Calculated properties

* Ag₆MnPt₂ in Immm, No. 71, no spin: vdW-DF2 (remark: doubtful: it includes the strain energy of another functional's geometry) energy relative to the FM-initialized state 2173 meV per Mn atom
* Ba₃Mn₂S₆ in I4/mmm, No. 139, spins alternating (110) planes: BEEF-vdW (remark: doubtful: it includes the strain energy of another functional's geometry) energy relative to the FM-initialized state 190.5 meV per Mn atom
* AsHf₆MnP in P-6, No. 174, no spin: r2SCAN (remark: doubtful: it includes the strain energy of another functional's geometry) energy relative to the FM-initialized state 216.0 meV per Mn atom
* MnNbTa in Imma, No. 74, no spin: BEEF-vdW (remark: doubtful: it includes the strain energy of another functional's geometry) energy relative to the FM-initialized state 24.04 meV per Mn atom
* Li₂MnSe₄Zr in P2/m, No. 10, spins alternating (100) planes: SOGGA (remark: doubtful: it includes the strain energy of another functional's geometry) energy relative to the FM-initialized state -13.43 meV per Mn atom
* AlMnNb in P6₃/mmc, No. 194, spins alternating (0001) planes: HISS (remark: doubtful) energy relative to the FM-initialized state 470.5 meV per Mn atom
* MnPt2Pd8 in C2/m, no spin: HSE06 (remark: doubtful: it includes the strain energy of another functional's geometry) energy relative to the FM-initialized state 4421 meV per Mn atom
* MnPd₈ in I4/mmm, No. 139, no spin: LDA (remark: doubtful: it includes the strain energy of another functional's geometry) energy relative to the FM-initialized state 1037 meV per Mn atom
* PbMn2F6 in P-31m, no spin: optB88-vdW+U+SOC (remark: doubtful: it includes the strain energy of another functional's geometry) energy relative to the FM-initialized state 4232 meV per Mn atom
* BaLa2MnS5 in I4/mcm, no spin: vdW-DF-C09 (remark: doubtful: it includes the strain energy of another functional's geometry) energy relative to the FM-initialized state 1309 meV per Mn atom
* Hf₃MnSc₃SeTe in P-6, No. 174, no spin: BEEF-vdW (remark: doubtful: it includes the strain energy of another functional's geometry) energy relative to the FM-initialized state 30.78 meV per Mn atom
* trimanganese silicide in Pm-3n, No. 223, no spin: LDA (remark: doubtful: it includes the strain energy of another functional's geometry) energy relative to the FM-initialized state -0.06 meV per Mn atom
* B₂Ba₂MnO₆ in C2/m, No. 12, no spin: SCAN (remark: doubtful: it includes the strain energy of another functional's geometry) energy relative to the FM-initialized state 2997 meV per Mn atom
* GeLaMn₂Si in I4mm, No. 107, no spin: RPA@PBEsol (remark: doubtful: it includes the strain energy of another functional's geometry) energy relative to the FM-initialized state 267.0 meV per Mn atom
* C₂Ga₂Mn₃Nb in P3m1, No. 156, spins alternating (11-20) planes: SOGGA (remark: doubtful: it includes the strain energy of another functional's geometry) energy relative to the FM-initialized state 86.22 meV per Mn atom
* MnGe4S5 in I4, spins alternating (101) planes: r2SCAN (remark: doubtful: it includes the strain energy of another functional's geometry) energy relative to the FM-initialized state -11.53 meV per Mn atom